Simulation summary

With r2SCAN+rVV10, we obtain for orthorhombic ScInTe3 [Fddd] a density of 5.74 g/cc, a formation energy ΔEcp relative to the most competing phases of 74 meV per atom and a cohesive energy of 3.73 eV/atom.
Calculations on rhombohedral ZrNbC2 [R-3m] with DFT-r2SCAN yield a density of 7.16 g/cc, a formation energy ΔEcp relative to the most competing phases of -4 meV per atom, a cohesive energy of 7.68 eV/atom and a density of states at the Fermi level of 0.31 per eV per atom.